Computed values

Within r²SCAN+rVV10, PbS₃ (Aea2, no. 41) is found to have a density of 5.14 g/cm³, an energy relative to competing phases of 70 meV per atom and an atomization energy per atom of 3.35 eV per atom.

Co3Al3Si4 (Im-3m) was studied in DFT-r2SCAN, where its modulus of rigidity equals 62 GPa and its Young's modulus E equals 166 GPa.